First-principles data

Crystal; Space group; Case; Theory; Remark; Largest single-site spin moment (m_max) [μB]
orthorhombic Rb2AgVSe4; Fddd; (100) face, 7.4 Å thick layer; DFT (PBEsol); -; 1.969
orthorhombic Ag2FeSnSe4; Pmn2_1; -; r²SCAN+rVV10; -; 3.392
LiCoSO4F; P-1; -; DFT (r2SCAN); -; 2.669
rhombohedral Ba3UAgS6; R-3c; -; TASK; -; 1.376
trigonal ordered Hf0.8Zr0.2S0.2Se1.8; P3m1; neutral hafnium monovacancy (V_Hf) (site 1 of 4), 45 atoms per supercell; DFT (LDA); -; 0.005
rhombohedral ZnMoF6; R-3; (11-20) face, 5.2 Å thick layer; HSE12s; -; 1.204
VO2; I4/m; (100) surface, 5.0 Å film; hybrid DFT (HSE06); -; 1.280
rhombohedral VMn3Se6; R3; -; hybrid DFT (HSE06); not the ground state; 4.044
monoclinic HoH2O2Cl; P2_1/m; -; DFT (PBEsol); -; 3.878
Fr4ZnP2; R-3m; neutral Zn vacancy, 28-atom cell; DFT (r2SCAN); doubtful: differences from other cells or methods may come from unequal k-meshes, smearings or other settings; 0.750
KGdTe4; P4/nbm; (100) surface, 10.1 Å film; DFT (r2SCAN); -; 7.106
tetragonal Cs3MnI5; I4/mcm; -; DFT (r2SCAN); -; 4.520
Ba2CuSi2O7; C2/c; -; DFT (r2SCAN); -; 0.689
tetragonal Ti4RhCo; P4/mmm; -; HISS; doubtful; 1.619
trigonal Ag2Cr2TiSe6; P-31m; (10-10) face, 10.8 Å thick layer; HSEsol; -; 3.164
monoclinic Mg5CuO6; C2/m; gold replacing copper (Au_Cu), 1/4 substitution; DFT (PBEsol); -; 0.529